Computed values

KCu2NbSe4 (Ama2) was studied in r2SCAN+rVV10, where its EFG V_zz (K) equals -0.57 ×10²¹ V/m², its potassium electric field gradient (EFG) asymmetry parameter equals 0.15, its magnitude of e²qQ/h at the K site equals 0.827 MHz, its highest nuclear quadrupole resonance frequency of potassium equals 0.415 MHz, its EFG V_zz (Nb) equals -2.76 ×10²¹ V/m² and its niobium electric field gradient (EFG) asymmetry parameter equals 0.18.

TlHg2PdF8 (P-1) was studied in r2SCAN, where its hole effective mass at 14° from [101] equals 1.6 m0, its hole effective mass at 14° from [101̄] equals 2.0 m0 and its effective hole mass at 3 degrees from the direction perpendicular to the a–c plane equals 11 m0.